Computed values

1. trigonal LiCu2 [P-3m1, No. 164], in the LiAg2 lattice: DFT (PBE) mean distance to the closest neighbouring atom 2.722 Å, Cu-site bond length averaged over the 12 nearest neighbours 2.859 Å